Calculated properties

EAM (force field) run on FePd (R-3m) finished: cell volume per atom = 13.3 Å^3/atom
SevenNet-0 (machine-learned potential) run on Cd2EuSb2 (#164), at 6 GPa finished: cell volume per atom = 26.8 Å^3/atom
MACE-MPA-0 (machine-learned potential) run on AlO3V (#155) finished: cell volume per atom = 9.6 Å^3/atom
GGA-PBE run on ordered Ge0.3Si0.7 (#160) finished: cell volume per atom = 21.3 Å^3/atom